Computed values

Task: estimate the MACE-MPA-0 (machine-learned potential) result for LuF3 (lutetium trifluoride) (Pm-3m) (+2.4% [001] uniaxial strain).
Answer: V/N 19.6 Å3/atom

Task: estimate the DFT (PBEsol) result for Zr3N4 (zirconium(IV) nitride) (R-3m).
Answer: calculated E_g 0.98 eV
As measured, Zr3N4 (cubic Th3P4 type, I-43d) has a band gap of 1.6 eV (direct; spectroscopy combined with theory, soft X-ray spectroscopy).

Task: estimate the r2SCAN meta-GGA result for Nb3Si5C8 (P3m1) (at 4 GPa).
Answer: volume change -1.861 %

Task: estimate the DFT-LDA result for CdZn3Se2Te2 (R3m).
Answer: calculated E_g 0.00 eV